Calculated properties

MS2 gives Rb substituting for Ba in BaSb2P (space group C2/m) (1 in 8) (remark: doubtful: it includes the strain energy of another functional's geometry) a substitutional energy of 1.91 eV.

r2SCAN+D3(BJ)-ATM gives a (010)-oriented surface of ScZrZn3 (space group #63) (12.7 Å thin film) an average DOS within approximately ±0.2 eV of the Fermi level of 0.753 states/eV per atom.

HSE06 hybrid DFT predicts that a neutral Ca monovacancy in ordered Sr0.5Ca0.5IrSi (space group #99) (24 atoms per supercell) has an average DOS within approximately ±0.4 eV of the Fermi level of 0.402 states/eV per atom.

DFT (PBEsol) predicts that BaLa2Co (space group #160) has an incompressibility of 22 GPa.